DFT results

| Compound | Case | Method | Remark | Initial-state component of the F 1s binding energy shift with respect to F bound to W in gaseous WF6 [eV] |
|---|---|---|---|---|
| hydroxylated monoclinic ZrO2 (-111) facet with 4.5 μ-OH groups per nm² | F atom (bonded to W; one of 3 alike) of intact adsorbed WF6, θ = 0.75 nm⁻² | r²SCAN ΔSCF on r²SCAN+rVV10 geometries | not checked against measurements; a bond of the surface opens | -2.02 |